Computed values

* surface step Al(CH3)I* → AlI* + CH3* on aluminum/copper-terminated θ-CuAl2(101): rev-vdW-DF2 Al-C distance in the transition state (breaking bond) 2.43 Å, magnitude of the transition state's imaginary frequency (rigid slab) 49 cm-1, net Bader charge on the adsorbate in the transition state -0.33 e, zero-point correction to the forward barrier -0.02 eV